Q: What does DFT (PBEsol) give for N on the O site (N(O)) in BNbO4 (space group F-43m, #216) (substituted fraction x = 1/16)?
A: The substitutional energy is 5.2 eV.

Task: estimate the r2SCAN meta-GGA result for Ge substituting for O in alpha-AgGaO2 (space group R-3m) (1 in 14).
Answer: substitutional energy 7.1 eV

Task: estimate the r2SCAN+SOC result for Pb substituting for Ga (site 2 of 2) in Ga4Al3P7 (space group Imm2) (1 in 8).
Answer: substitutional energy 2.5 eV

Q: What does r2SCAN+D3(BJ)+SOC give for H substituting for N in δ′-NbN (space group P63/mmc) (1 in 18)?
A: The substitutional energy is 3.3 eV.

Task: estimate the DFT (PBEsol) result for vanadium on the Ti site in CuTi3 (space group Pm-3m, #221) (substituted fraction x = 1/24).
Answer: substitutional energy 0.1 eV

Task: estimate the r2SCAN meta-GGA result for Cd substituting for In in Hf2TiInC (space group P2/m) (1 in 6).
Answer: substitutional energy 0.4 eV

Task: estimate the PET-OMat-S (machine-learned potential) result for Ga on the Ge site (Ga(Ge)) in pyrochlore Lu2Ge2O7 (substituted fraction x = 1/8).
Answer: substitutional energy 1.0 eV

Task: estimate the DFT (PBEsol) result for H on the O site (H(O)) (next to 2 Ga and 1 Ta) in wolframite-type TaGaO4 (substituted fraction x = 1/16).
Answer: substitutional energy 5.3 eV

Task: estimate the vdW-DF2 result for Au on the Cu site (Au(Cu)) in Ga2CuPd3 (space group P4/mmm, #123) (substituted fraction x = 1/4) (remark: doubtful: it includes the strain energy of another functional's geometry).
Answer: substitutional energy 0.2 eV

Q: What does r2SCAN meta-GGA give for Mn substituting for Pt in PtPd2Al (space group I4/mcm) (1 in 8)?
A: The substitutional energy is -0.1 eV.

Q: What does AM05 give for Sb on the Bi site (Sb(Bi)) in Bi4Si3O12 (space group I-43d, #220) (substituted fraction x = 1/8) (remark: doubtful: it includes the strain energy of another functional's geometry)?
A: The substitutional energy is 0.0 eV.

Task: estimate the r2SCAN meta-GGA result for Ni on the Pt site (Ni(Pt)) (site 2 of 4) in SnPt9Zr2 (space group P4/mmm, #123) (substituted fraction x = 1/18).
Answer: substitutional energy 0.8 eV